We ran transition-state theory on RPBE with PBEsol's prefactor on an isolated Cu adatom on Cu(111) with 0.25 ML of Mo substituted into the surface layer (remark: not checked against measurements; the added element's arrangement is assumed; the prefactor is assumed, and may be tenfold off) and found that its site-exchange rate per path with a top-layer atom, 25 °C is 12000 s⁻¹, its site-exchange rate per path with a top-layer atom, 100 °C is 580000 s⁻¹, its site-exchange rate per path with a top-layer atom, 250 °C is 4.6e+07 s⁻¹ and its site-exchange rate per path with a top-layer atom, 400 °C is 5.2e+08 s⁻¹.

When an isolated Mo adatom on Ta(110) with 25% Ni in the top layer is calculated with transition-state theory on r²SCAN+rVV10 with PBEsol's prefactor (remark: not checked against measurements; the slab's magnetism may be an artefact; the added element's arrangement is assumed; the prefactor is assumed, and may be tenfold off), the site-exchange rate per path with a top-layer atom, 25 °C is 3.1e+08 s⁻¹, the site-exchange rate per path with a top-layer atom, 100 °C is 2.1e+09 s⁻¹, the site-exchange rate per path with a top-layer atom, 250 °C is 1.9e+10 s⁻¹ and the site-exchange rate per path with a top-layer atom, 400 °C is 6.3e+10 s⁻¹.

We ran transition-state theory on RPBE with r²SCAN+rVV10's prefactor on a single Ru adatom on Mo(110) with Ni in a quarter of its top layer (remark: not checked against measurements; the added element's arrangement is assumed; the prefactor is assumed, and may be tenfold off) and found that its site-exchange rate per path with a top-layer atom, 25 °C is 5.8e-06 s⁻¹, its site-exchange rate per path with a top-layer atom, 100 °C is 0.020 s⁻¹, its site-exchange rate per path with a top-layer atom, 250 °C is 220 s⁻¹ and its site-exchange rate per path with a top-layer atom, 400 °C is 37000 s⁻¹.